Calculated properties

We ran r2SCAN on CuAsOSe [No. 4] and found that its effective hole mass parallel to b is 0.57 m_0 and its a-axis hole effective mass is 2.8 m_0.
We ran r2SCAN+rVV10 on Rb2Cd5As4 [Cmcm] and found that its a-axis hole effective mass is 0.19 m_0, its effective hole mass parallel to b is 0.98 m_0 and its c-axis hole mass m<sub>h</sub>,c is 1.5 m_0.
We ran r2SCAN+U+rVV10 on AgMnCl<sub>5</sub> [No. 9] and found that its effective hole mass parallel to b is 2.8 m_0, its hole effective mass along a direction 9° from [101] is 6.2 m_0 and its hole effective mass along a direction 9° from [10−1] is 21 m_0.
When Cu<sub>2</sub>SO<sub>4</sub> [No. 70] is calculated with r2SCAN+rVV10, the a-axis hole effective mass is 2.4 m_0, the effective hole mass parallel to b is 4.1 m_0 and the c-axis hole mass m<sub>h</sub>,c is 4.9 m_0.